Task: estimate the r²SCAN with semicore states result for an O atom (bonded to 1 In and 2 Ga at 1.84 to 2.10 Å) in a-InGaZnO (In:Ga:Zn = 3:1:1) (quenched sample no. 5, free of defects) (remark: such values missed their lab check; a learned potential made the glass).
Answer: ¹⁷O quadrupolar coupling constant C_Q 5.62 MHz

Q: What does HISS give for interstitial H near the interface of amorphous SiO2 on monolayer MoS2 (0.4 Å into the monolayer MoS2 from interface 2, bonded to 1 O at charge +1, bonded to 1 S at charge -1, Fermi level at the VBM of monolayer MoS2, against H2 molecules) (remark: one site in one model; not checked against measurements)?
A: The formation energy of the 0 charge state is 1.38 eV and the formation energy of the -1 charge state is 3.37 eV.

Task: estimate the rev-vdW-DF2 result for an ordered monolayer of the carboxylic acid C3H6O2 (R-COOH → RCOO* + H*, R = ethyl, H* on a surface anion) on bare AlN(10-10) (remark: this kind of calculation missed its lab check).
Answer: surface density that minimises the energy per adsorbed molecule (2.59, 3.24 and 4.32 compared) 2.59 molecules/nm²

Task: estimate the RPBE ΔSCF on r²SCAN+rVV10 geometries result for a Cl atom (bonded to Si of the surface) of reacted NbCl5 (split into Cl3Nb (on Ni and Si), Cl (on Si) and Cl (on Ni and Si)) on pristine (010) facet of Pnma NiSi (smallest lattice constant b) (surface coverage 0.89 nm⁻²) (remark: its lab check passed, but had no case like this; the thin slab distorts; the surface is metastable, as it has a lower form; other products may be lower).
Answer: BE(Cl 2p3/2) relative to the Fermi edge with single-line experimental calibration 198.35 eV

Q: What does DD-r²SCAN give for a Zr dopant on an Al site neighboring an Y dopant on an Al site in sapphire (aluminium oxide) (lowest formation energy configuration for each q) (remark: not checked against measurements)?
A: The (+/0) level relative to the valence band maximum is 7.11 eV, the pressure dependence of the (+1/0) level above EV, d(ET − EV)/dP is 15 meV/GPa and the pressure coefficient of the (+1/0) transition level relative to the conduction band, as depth below the CBM is 35 meV/GPa.

Task: estimate the LAK on r²SCAN geometries result for a Ga atom (bonded to 5 O at 1.86 to 2.17 Å) in amorphous oxide of In and Ga in the atomic ratio 1:1 (quenched sample no. 8, free of defects) (remark: such values missed their lab check; a learned potential made the glass).
Answer: ⁷¹Ga quadrupolar coupling constant C_Q -15.1 MHz

Q: What does HSE06 ΔSCF on r²SCAN geometries give for a Cu dopant on a Mg site in cubic magnesium monoxide (space group Fm-3m) (charge -1, atom: O with 5 Mg at 2.00 to 2.08 Å and 1 Cu at 2.23 Å, 2.2 Å from the defect) (remark: such values missed their lab check)?
A: The ΔEB(O 1s) relative to the perfect crystal is -0.82 eV.

Task: estimate the r²SCAN result for zirconium in place of an titanium atom in amorphous Ti₃₅Al₁₅N₅₀ (averaged over sites) (remark: not checked against measurements; a learned potential made the glass; some hops don't start from their lowest state; sites were chosen for an easy hop of the host's atom).
Answer: vacancy exchange barrier with a neighboring Ti vacancy 0.59 eV

Q: What does r²SCAN give for an extra Ni atom in amorphous La2Si2O7 (charge 0, mean over cells) (remark: a learned potential made the glass)?
A: The Bader charge of Ni at the highest-energy point of the migration path is 0.35 e, the total magnetization at the diffusion saddle point is 0.0 μ_B, the distance from Ni to its nearest atom at the transition state of migration is 1.92 Å and the strain energy of the amorphous host at the migration saddle point is 1.32 eV.

Task: estimate the LAK on r²SCAN geometries result for an O atom (bonded to 2 Ga and 2 Zn at 1.92 to 2.14 Å) in amorphous In-Ga-Zn oxide (In:Ga:Zn = 1:3:2) (defect-free, quenched sample 8) (remark: such values missed their lab check; a learned potential made the glass).
Answer: ¹⁷O quadrupolar coupling constant C_Q 2.46 MHz

Task: estimate the PBEsol result for Ruddlesden-Popper Sr4Ti3O10 with 2 Ca for Sr in 2 formula units (lowest arrangement found, stress-free, space group Pc, the ideal Ruddlesden-Popper cell's axes a ≤ b) (remark: not checked against measurements; the Ruddlesden-Popper cell can't hold tilts that may lower it; includes local shifts around the defects).
Answer: mean polar displacement Δ_Ti along a 0.033 Å, average Ti polar off-centering along b 0.033 Å and average polar displacement of Ti along c 0.005 Å

Task: estimate the HSE06 result for a substitutional In dopant neighboring a substitutional Au dopant in c-elemental silicon (charge -1, spin 1/2, about Cs symmetry, nucleus: Si with 3 Si at 2.32 to 2.36 Å and 1 Au at 2.38 Å, with the most spin, mean of 2 alike) (remark: the isotropic part lacks core polarization).
Answer: Fermi-contact hyperfine coupling a for silicon-29 -99.0 MHz and ²⁹Si anisotropic HFCC A_aniso (A∥ = A_iso + 2A_aniso) -22.7 MHz

Task: estimate the HSE06 on r²SCAN geometries result for an O atom (bonded to 3 In and 1 Ga; 2.87 Å from the defect) at an O vacancy (charge 0; the missing O was bonded to 1 In, 1 Ga and 1 Zn; nearest metals Zn at 1.5 Å, In at 1.6 Å, Ga at 2.6 Å, Ga at 3.3 Å and In at 3.7 Å) in amorphous InGaZnO₄ generated with a cooling rate of 3 K/ps (remark: such values missed their lab check; a learned potential made the glass).
Answer: ¹⁷O quadrupolar coupling constant C_Q 1.69 MHz

Task: estimate the HSE06 result for a Mn dopant on a Zr site in monoclinic zirconium oxide (charge -2, spin 5/2, about C1 symmetry, nucleus: O with 3 Zr at 2.11 to 2.20 Å and 1 Mn at 2.23 Å, 2.23 Å from the atom with the most spin, mean of 2 alike).
Answer: ¹⁷O principal hyperfine coupling constant (smallest in magnitude) -4.94 MHz, principal component of A(¹⁷O) with the second-largest magnitude -5.08 MHz, ¹⁷O HFC principal value Aii (greatest in magnitude) -7.77 MHz and core spin-polarisation contribution to A_iso(¹⁷O) 0.39 MHz

Task: estimate the r²SCAN with HSE06 band edges + a hydrogenic model with r²SCAN's band mass result for a Cd dopant on an Al site in cubic ordered Ga₀.₈₇₅Al₀.₁₂₅As (space group F-43m) (ordered alloy, under the most favorable growth conditions for the defect, Δμ_Cd = -0.23 eV and Δμ_Al = -1.15 eV relative to the elemental phases) (remark: not checked against measurements).
Answer: formation energy at the VBM for charge state 0 1.04 eV

Q: What does r²SCAN+rVV10 give for α-In₂Se₃-type AlGaTe₃ QL, atomic order Te-Al-Te-Ga-Te (bottom first) (polar AbBaC form on its own relaxed cell, reference the polar form with the fourfold metal on the bottom side) (remark: not checked against measurements; the gap closes away from the polar form, so it's sensitive to the k-mesh; the polar form is unstable)?
A: The total-energy difference E − E(polar) is -1.55 meV per 5-atom cell.

Task: estimate the RPBE ΔSCF on r²SCAN+rVV10 geometries result for a surface Ti atom (bonded to 8 Si, and to Br of the adsorbate; 0.1 Å above the adsorbate-free surface's top heavy atom; one of 2 alike) beside reacted Br2 (split into 2 × Br (on Ti)) on bare C54-TiSi2(001) (coverage 0.64 per nm²) (remark: its lab check passed, but had no case like this; the thin slab distorts; the surface is metastable, as it has a lower form; other products may be lower).
Answer: ΔEB(Ti 2p3/2) relative to the substrate line 0.82 eV

Task: estimate the PBEsol ΔSCF on HSE06 geometries result for an O atom (bonded to 2 Ge at 1.72 to 1.73 Å with an angle of 158°; 3.6 Å from the defect's centre; 2.9 Å into the amorphous GeO2 from the interface) at a Ge dangling bond (backed by two Ge and one O) with added F (charge 0; 0.1 Å into the Ge from the interface) in a stack of Ge(001)–GeO₂ interface (remark: atoms' shifts narrowly missed their lab check; one small model of the interface).
Answer: O 1s chemical shift from the average binding energy in the bulk-like region of the amorphous GeO₂ in the absence of the defect -0.17 eV, initial-state component of the O 1s binding-energy shift, referenced to the average peak position inside the pristine a-GeO₂ -0.21 eV and core-hole relaxation contribution to the O 1s chemical shift vs. the defect-free a-GeO₂ interior average 0.04 eV

Q: What does r²SCAN with a full core hole give for an O atom (neighbours Ga at 1.88 Å (which has 5 O), In at 2.08 Å (5 O), In at 2.10 Å (6 O)) in a-InGaZnO (In:Ga:Zn = 3:2:1) (melt-quench model no. 8, without defects, 1 eV smearing, energy calibration from the experimental ZnO peak position) (remark: such values missed their lab check; a learned potential made the glass)?
A: The E_onset (O K-edge, σ = 0.25 Mb) is 531.62 eV, the center of gravity of the O K-edge absorption from 528 to 548 eV is 538.59 eV, the O K-edge XANES peak energy (peak 1 of 4) is 533.3 eV, the hν at the 2nd of 4 O K-edge absorption maxima is 535.7 eV, the O K-edge XAS peak energy E_peak (3rd of 4) is 538.0 eV and the position of the 4th of 4 absorption peaks at the O K edge is 540.3 eV.

Task: estimate the rev-vdW-DF2 result for the band of the bend of OH bonded to Si and Zr (mixed with the bend of OH bonded to Si; Si-O stretch of OH bonded to Si; one mode per cell) at the reacting site before the step Zr-O-H* + HfCl4 → Zr-O-HfCl3* + HCl (earlier: ZrCl4 binds at O-H and loses Cl as HCl, then H2O replaces the grafted group's Cl with OH, releasing HCl (three times)) on alpha-cristobalite SiO₂ (101) surface carrying 4.9 × 10¹⁴ single silanols/cm² (1.6 nm² per periodic cell) (remark: not checked against measurements).
Answer: IR intensity per cell with the field normal to the surface 4.2 km/mol

Q: What does LAK ΔSCF on r²SCAN geometries give for the O atom (of those within 4 Å) whose 1s level changes most at an O vacancy holding one H (charge +1) in a-InGaZnO (In:Ga:Zn = 1:4:1) (remark: not checked against measurements; a learned potential made the glass; without the cell's charged background, about 0.2 eV higher per unit of positive charge; some sites include a lasting rearrangement of the glass)?
A: The ΔEB(O 1s) relative to the O average in the defect-free film (mean of 24 sites) is 0.38 eV, the O 1s BE shift vs. the defect-free film's O mean (lowest of 24 sites) is -0.55 eV, the ΔBE(O 1s) relative to the O mean in the defect-free film (max of 24 sites) is 1.04 eV, the mean core-level binding-energy shift ΔEB of O 1s (3 sites bonded to 2 Ga and 1 Zn, zero at the O average of the defect-free film) is -0.13 eV and the mean O 1s core-level binding-energy shift over the 9 sites bonded to 3 Ga (relative to the O mean in the defect-free film) is 0.57 eV.

Task: estimate the r²SCAN on HSE06 geometries result for a Ta dopant on a Hf site neighboring a C dopant on an O site in m-hafnium dioxide (charge +2, spin 1/2, on the O site with 3 Hf at a mean 2.08 Å, about C1 symmetry, nucleus: O with 1 Ta at 2.01 Å and 2 Hf at 2.11 to 2.20 Å, 2.6 Å from the atom with the most spin).
Answer: oxygen-17 quadrupole coupling constant (QCC) -1.84 MHz and spin density integrated over the atom's Voronoi cell 0.059 electrons

Task: estimate the r²SCAN result for cubic elemental ruthenium (space group Fm-3m) (under equibiaxial tensile strain in the (110) plane, relaxed along the normal) (remark: not checked against measurements; approximate; only a few wavevectors were tested).
Answer: ideal strength (true stress, limited by phonon instability) 18.0 GPa and equibiaxial engineering strain at the onset of instability 3.0 %

Task: estimate the PBEsol result for polar orthorhombic (Pca21) Hf0.5Zr0.5O2 with Pr on 6.25% of the cation sites and compensating vacancies on 1.56% of the O sites (stress-free, one quasi-random Hf15Zr15Pr2O63 cell, uniform polarization reversal with oxygen crossing the cation planes, through Pbcm) (remark: not checked against measurements).
Answer: polarisation switching barrier 138.3 meV per formula unit, energy of the switched state relative to the initial state, with the dopant sites unchanged 4.7 meV per formula unit and switched charge density along c divided by two (Ps) 65.7 μC/cm2